First-principles data

- 4H-SiC, Mo interstitial, 4H polytype, charge +1, spin 1/2, about C3v symmetry, nucleus: Mo with 6 Si at 2.19 to 2.57 Å and 6 C at 2.19 to 2.31 Å, part of the defect and with the most spin: r2SCAN on HSE06 geometries (remark: transition-metal guests' couplings missed their lab check; the orbital term is left out, and may be large) A_iso(⁹⁵Mo) 63.4 MHz, anisotropic ⁹⁵Mo hyperfine constant b (A∥ = a + 2b) -16.4 MHz